First-principles data

Crystal  System  Functional  Remark  Result
isolated Ge⁰–Ru⁰ atom pair  lowest-energy state found, with respect to the isolated atoms  scalar-relativistic Hartree-Fock  not checked against measurements  E_int at R = 0.3 Å 8846.4 eV; E_int at R = 0.35 Å 5922.2 eV; E_int at R = 0.4 Å 4112.2 eV; E_int at R = 0.45 Å 2974.0 eV; E_int at R = 0.5 Å 2153.7 eV; E_int at R = 0.6 Å 1129.0 eV
amorphous Ga-Zn oxide (Ga:Zn = 5:1)  Zn atom (bonded to 4 O; 3.56 Å from the defect) at an O vacancy holding two H (charge +2; as one H on metal and a hydroxyl; the missing O was bonded to 3 Ga; nearest metals Ga at 1.8 Å, Ga at 1.9 Å, Ga at 2.2 Å, Ga at 3.4 Å and Ga at 3.7 Å)  HSE06 on r²SCAN geometries  such values missed their lab check; a learned potential made the glass  C_Q(⁶⁷Zn) 32.4 MHz
sublimation 1/4 Cu4(C3H5O2)4(s) → CuC3H5O2(g) (C3H5O2 has SMILES CCC(=O)[O-])  disordered molecular crystal modeled as ordered, space group P-1, 2 formula units in the primitive cell  rev-vdW-DF2  this method missed its lab check on differences between like compounds; the crystal's bond lengths may be wrong, to judge by measurements; this functional's sublimation energies depend on the pseudopotentials  sublimation energy excluding zero-point and thermal contributions 270.2 kJ/mol; Δ_subH at 298 K (approximated by static Δ_subE − 2RT) 265.2 kJ/mol
pristine Ru(0001)  RuO4 adsorbed on a full inhibitor layer of bis(dimethylamino)dimethylsilane (bound by SiMe2(NMe2)2 → SiC6H17N2* + ½ H2; 1.9 per nm²), less one molecule per cell,, 1.57 nm² periodic slab model  transition-state theory on optB88-vdW//r²SCAN+rVV10  not checked against measurements; with estimated vibrations  k_B T² d ln k_des/dT for molecular desorption at 250 °C 4.44 eV; log10 of the rate constant for non-dissociative desorption in s⁻¹ at 150 °C -35.2; log10 of the rate constant for non-dissociative desorption in s⁻¹ at 250 °C -25.1; log10 of the rate constant for non-dissociative desorption in s⁻¹ at 350 °C -18.2
NH* + O* → OH* + N* on an Al/Ir-terminated IrAl(110) slab  -  RPBE//rev-vdW-DF2  -  activation barrier from reactants adsorbed at infinite separation 1.57 eV
N DB with three Ga back bonds near the SiO2/Al0.25Ga0.75N interfaces on the polar faces  d = 1.1 Å into Al0.25Ga0.75N, interface 2: N-polar Al0.25Ga0.75N(000-1)/SiO2  HSE  one site in one model; the defect moves or rebonds away from this site  net spin polarization N↑ − N↓ in charge state +1 0.00 Bohr magnetons; nearest-neighbor distance of the N atom, to O, charge state +1 1.455 Å; intrinsic atomic orbital (IAO) partial charge of N in charge state +1 -0.48 e
orthorhombic HfO2(100) on amorphous SiO2  O atom (bonded to 2 Si at 1.58 to 1.82 Å with an angle of 89°; 2.4 Å from the defect's centre; 2.3 Å into the amorphous SiO2 from the interface) at interstitial O (charge -2; 4.1 Å into the amorphous SiO2 from the interface) in a stack  PBEsol ΔSCF on HSE06 geometries  atoms' shifts narrowly missed their lab check; one small model of the interface; atoms move off their sites; includes this model's interface dipole  final-state binding-energy shift ΔE_final of O 1s w.r.t. the interior average of defect-free o-phase HfO2 1.17 eV
indium gallium oxide (amorphous, 1 In per 2 Ga)  Ga atom (bonded to 5 O; 3.78 Å from the defect) at an O vacancy (charge +2; the missing O was bonded to 2 In and 1 Ga; nearest metals Ga at 2.1 Å, In at 2.4 Å, In at 2.7 Å, Ga at 3.0 Å and Ga at 3.4 Å)  LAK on r²SCAN geometries  such values missed their lab check; a learned potential made the glass  ⁷¹Ga QCC (C_Q) 18.8 MHz
aqueous cleavage of the Si-O bond of SiF3-OSO2OH (a cluster model of SiO2 in sulfuric acid) by water  neat H₂O, associative path, 3 added explicit H₂O  r²SCAN-D4/SMD//B3LYP-D4  this method missed its lab check  Gibbs free energy change from the separated reactants to the product complex at 25 °C -80.3 kJ/mol
otherwise H-covered Si0.5Ge0.5(001)-2×1  reaction Ge2H6(g) → GeH3* + GeH3* (dissociative adsorption) at the two atoms of one dimer (bare Si and bare Si), 2.46 nm² cell  transition-state theory on HSE06-D3(BJ)//r²SCAN+rVV10  r2SCAN+rVV10 missed its lab check on barriers; a lower path may exist; one random arrangement of the alloy  lg(k/s⁻¹), adsorbed state → TS, at 800 °C 9.6; lg(k/s⁻¹), adsorbed state → TS, at 1000 °C 10.0
InGaZnO4 quenched into the amorphous state at 3 K ps⁻¹  O atom (bonded to 1 In, 1 Ga and 1 Zn at 1.81 to 2.09 Å), quenched structure 1, no defects  r²SCAN with semicore states  such values missed their lab check; a learned potential made the glass  NQCC C_Q for ¹⁷O 5.02 MHz
α-AlF3(01-12) at its fivefold site  reaction Al* + 3 F* + 2 H(Me2amd)(g) → Al vacancy + AlF(Me2amd)2(g) + 2 HF(g) (Me2amd = N,N'-dimethylacetamidinate) at a top Al atom (originally bonded to 5 F), 1.92 nm² cell  r²SCAN+rVV10  this method missed its lab check on which materials etch  ΔE_rxn per atom removed (overall reaction) 5.89 eV